Simulation summary

crystal & symmetry & system & functional & remark & result \\
\hline
orthorhombic Al$_2$ScYN$_4$ & No. 25 & - & GGA-PBE & doubtful: it includes the strain energy of another functional's geometry & formation energy -1.30 eV atom⁻¹ \\
rhombohedral Ge$_3$Si$_3$N$_8$ & No. 166 & neutral nitrogen vacancy (next to 3 Ge and 1 Si), 28-atom supercell, referenced to the pure elements & PET-MAD-S 1.6 (machine-learned potential) & - & energy of formation 3.47 eV \\